According to DFT-r2SCAN, Mn3Ni4As3 (space group I-4m2) has a shear modulus of 39.7 GPa and an elastic modulus of 108 GPa.